Calculated properties

formula; symmetry; method; Debye temperature (elastic) [K]; measured
YInN₂; R-3m; DFT-LDA; 496.2; -
B₃AlN₂P₂; P3m1; GGA-PBEsol; 961.4; -
Mg₃S₂Te; P3m1; r²SCAN; 285.4; -
wurtzite AlAs; P63mc; PBE+D4; 378.3; AlAs (cubic, F-43m): Debye temperature = 417 K (300 K)